{"formula": "La3Ti4O12", "sg": "Amm2", "case": "neutral H interstitial, 38-atom cell", "xc": "DFT (r2SCAN)", "largest displacement of a host atom [angstrom]": 0.452}
{"formula": "Pt2Ti3Zn", "sg": "Pmma, #51", "case": "substitutional vanadium impurity at the Ti site (next to 4 Pt, 4 Ti and 4 Zn), 1 of 12 replaced", "xc": "PET-OMat-S (machine-learned potential)", "substitution energy E_sub [eV]": 0.65}